Computed values

When Cl2MnO2Sr2 (#139) (-0.8% uniaxial strain along [001]) is calculated with r2SCAN meta-GGA, the volume is 18.5 Å³/atom. We ran M05 on Ba2Cl2MgO2 (#12) and found that its theoretical smallest direct gap is 6.541 eV.